Calculated properties

When the gas-phase ligand exchange Cu(acac)2 + BCl3 → Cu(acac)Cl + BCl2OC(CH3)(CHC(CH3)(O)) (acac: acetylacetonate) is calculated with ωB97M-V//ωB97X-D3(BJ) (remark: not checked against measurements), the heat of reaction ΔH at 298 K is -79.1 kJ mol⁻¹, the reaction Gibbs free energy (T = 100 °C, p = 1 bar) is -84.9 kJ mol⁻¹, the reaction Gibbs free energy (T = 200 °C, p = 1 bar) is -86.4 kJ mol⁻¹, the reaction Gibbs free energy (T = 300 °C, p = 1 bar) is -87.8 kJ mol⁻¹ and the reaction Gibbs free energy (T = 400 °C, p = 1 bar) is -89.2 kJ mol⁻¹. When an ordered monolayer of the carboxylic acid C8H8O2 (R-COOH → RCOO* + ½ H2, R = benzyl) on bare Ru(0001) (3.17 molecules per nm², 1 per cell) is calculated with r2SCAN+rVV10 on rev-vdW-DF2 geometries (remark: not checked against measurements), the per-molecule reaction energy ΔE_r (from the uncoated surface and gaseous reactant, ΔE_r < 0 favorable) is -2.05 eV and the work function of the unfunctionalized surface is 5.17 eV.